Computed values

gallium aluminum arsenide Ga2AlAs3 (#44), (010) slab, 12.2 Å film by PBE => electron affinity χ 4.11 eV
ClH3K2Na2 (#139) by PBE => electron effective mass m* 0.57 mₑ
Ti2NbN3 (P-3m1), (10-10) surface, 7.8 Å film by LDA (remark: doubtful: it includes the strain energy of another functional's geometry) => surface energy σ 3.25 J m-2
Ni2Cu3 (C2/m), (100) surface, 3.6 Å film by LDA => electronic DOS in a window of about ±0.2 eV centered on the Fermi energy 1.249 states/eV per atom